First-principles data

r2SCAN gives LaLuO3 [Pnma] (at 300 K) a median free path (heat carriers) of 35 nm, a median speed (heat carriers) of 2.7 km/s and a median lifetime (heat carriers) of 12 ps.
r2SCAN predicts that LiSrC3O3N3 [C2/c] (for T = 300 K) has a median free path (heat carriers) of 15 nm, a median speed (heat carriers) of 2.8 km/s and a median lifetime (heat carriers) of 4.4 ps.